We ran r2SCAN+rVV10 on YGaTe2 (space group R-3m) and found that its interband onset is 1.78 eV, its sunlight absorbed by an opaque piece is 62 %, its daylight through a 10 nm film is 38 %, its width of hyperbolic range is 0.00 eV and its mean interband ε2 from 800 to 2500 nm is 0.08.

We ran r²SCAN on tetragonal Ni9GaSi2 (space group No. 123) (remark: metallic, and in good metals electrons carry most of the heat) and found that its bulk over shear modulus is 2.03, its longitudinal sound speed is 6.64 km/s, its transverse sound speed is 3.62 km/s, its mean sound speed is 4.04 km/s, its Debye temperature is 548 K and its minimum lattice thermal conductivity is 1.6 W/(m K).

When monoclinic BaGa2Si2O8 (space group No. 15) is calculated with r2SCAN+SOC, the valence spin splitting is 0.00 meV, the valence spin splitting coefficient α is 0.00 eV Å, the conduction spin splitting is 0.00 meV and the conduction spin splitting coefficient α is 0.00 eV Å.

We ran r2SCAN shifted to the HSE06 gap+SOC on monoclinic BiIrBr6 (space group No. 5) and found that its refractive index at long wavelengths is 2.31, its electronic permittivity is 5.34, its refractive index at 589 nm is 2.54, its birefringence at long wavelengths is 0.133, its birefringence at 589 nm is 0.223 and its onset of direct absorption at 1 per μm is 2.37 eV.

We ran r2SCAN+rVV10 on monoclinic Bi4Sb3Te (space group No. 6) and found that its nearest neighbours (Bi–Sb) is 3.00 Å and its nearest neighbours (Bi–Te) is 3.13 Å.

When Ca4Au3Sn (space group Pmm2) is calculated with r²SCAN, the elastic constant (C11) is 57.9 GPa, the elastic constant (C12) is 38.0 GPa, the elastic constant (C13) is 32.6 GPa, the elastic constant (C22) is 87.5 GPa, the elastic constant (C23) is 37.7 GPa and the elastic constant (C33) is 89.9 GPa.

When C54 TiGe2 (space group Fddd) is calculated with r²SCAN, the resistivity times mean free path along worst axis is 15.4 ×10⁻¹⁶ Ω m².

We ran r²SCAN on LaPtSn2 (space group P21/m) and found that its computed band gap with spin-orbit coupling is 0.00 eV.

We ran r²SCAN on cubic ZrMoZn4 (space group No. 216) and found that its permittivity at 633 nm (ε1) is 7.4 and its permittivity at 633 nm (ε2) is 24.

We ran r²SCAN on hexagonal TbH3 and found that its absorption of a small sphere in water (400 to 700 nm) is 3.9 μm²/μm³ and its absorption of a small sphere in water (700 to 1350 nm) is 0.01 μm²/μm³.

When orthorhombic Zr3NiPt2Zn2Al (space group No. 38) is calculated with r²SCAN, the interband ε2 (3 eV) is 14 and the interband ε2 (5 eV) is 9.7.

When orthorhombic HfTaNb6 (space group No. 38) is calculated with r²SCAN, the mean Bader basin volume (Hf) is 16.2 Å³, the mean Bader basin volume (Ta) is 20.3 Å³ and the mean Bader basin volume (Nb) is 18.6 Å³.

We ran HSE06 on monoclinic Tl3YBi2S6 (space group No. 12) and found that its computed band gap is 1.52 eV.

When cubic RuCuZnGa (space group No. 216) is calculated with r²SCAN, the electrons per atom (filled shells, Ru 4d) is 7.8, the band centre from the Fermi level (filled shells, Ru 4d) is -2.29 eV, the electrons per atom (filled shells, Cu 3d) is 9.7, the band centre from the Fermi level (filled shells, Cu 3d) is -3.72 eV, the electrons per atom (filled shells, Zn 3d) is 9.9 and the band centre from the Fermi level (filled shells, Zn 3d) is -7.77 eV.

When Ga7Al5 (space group C2/m) is calculated with r²SCAN, the elastic constant (C11) is 91.5 GPa, the elastic constant (C12) is 64.9 GPa, the elastic constant (C13) is 59.4 GPa, the elastic constant (C22) is 86.2 GPa, the elastic constant (C23) is 55.3 GPa and the elastic constant (C33) is 92.0 GPa.

When triclinic NiV9O15 (space group No. 2) is calculated with r2SCAN+U, the states at the Fermi level per eV per atom of its element (Ni 3d) is 0.040, the states at the Fermi level per eV per atom of its element (V 3d) is 0.43 and the states at the Fermi level per eV per atom of its element (O 2p) is 0.077.

We ran r²SCAN on Y3Mg3RhPd2 (space group P-62m) and found that its electrons per atom (filled shells, Y 4d) is 2.1, its band centre from the Fermi level (filled shells, Y 4d) is -2.14 eV, its electrons per atom (filled shells, Rh 4d) is 8.8, its band centre from the Fermi level (filled shells, Rh 4d) is -2.33 eV, its electrons per atom (filled shells, Pd 4d) is 9.4 and its band centre from the Fermi level (filled shells, Pd 4d) is -3.50 eV.

We ran HSE06 on tetragonal Au7InGe2 (space group No. 139) and found that its computed band gap is 0.00 eV.

When orthorhombic Ca4Pt3Ag (space group No. 25) is calculated with r²SCAN, the field gradient Vzz (Ag) is 7.73 ×10²¹ V/m² and the field gradient's asymmetry (Ag) is 0.56.

We ran r²SCAN on orthorhombic FeAl2 (space group No. 70) and found that its electron mass (along c) is 0.35 m_e, its electron mass (along a) is 1.3 m_e and its electron mass (along b) is 1.4 m_e.

We ran r²SCAN on Mg2AgGe2 (space group P4/mbm) and found that its colour CIELAB (L*) is 76, its colour CIELAB (a*) is 3, its colour CIELAB (b*) is -7 and its colour CIELAB (C*) is 8.

When rhombohedral LaMgAu4Sn2 (space group No. 166) is calculated with r²SCAN, the states at Fermi level with spin-orbit coupling is 0.33 per eV per atom.

When hexagonal CaY2Ga6 (space group No. 191) is calculated with r²SCAN, the unscreened plasma energy of free electrons is 3.84 eV, the lowest plasmon is 13.80 eV, the plasmonic quality −ε1/ε2 at 633 nm is 0.16, the sunlight absorbed by an opaque piece is 50 %, the daylight through a 10 nm film is 33 % and the width of hyperbolic range is 0.00 eV.

When triclinic AgHg(BF4)F2 (space group No. 1) is calculated with r2SCAN+rVV10, the computed least direct gap is 2.40 eV and the computed band gap with spin-orbit coupling is 2.21 eV.